{"formula": "Mo3Si", "sg": "Pm-3n", "case": "He trapped at a vacancy of Si", "xc": "PBEsol on rescaled r2SCAN geometries", "remark": "not checked against measurements", "common logarithm of the vacancy content per matrix atom that puts half of the He in He–vacancy complexes at 100 °C": -43.1, "common logarithm of the vacancy content per matrix atom that puts half of the He in He–vacancy complexes at 400 °C": -24.4, "common logarithm of the vacancy content per matrix atom that puts half of the He in He–vacancy complexes at 800 °C": -15.7}